* N on O's site with added H near the interface of amorphous Al2O3 on amorphous InGaZn4O7, 0.3 Å into the amorphous Al2O3 from interface 1: HSE06 (remark: one site in one model; not checked against measurements) binding energy (positive if bound) relative to interstitial H 6.9 Å into the amorphous InGaZn4O7 (Fermi level at the CBM of amorphous InGaZn4O7) 0.36 eV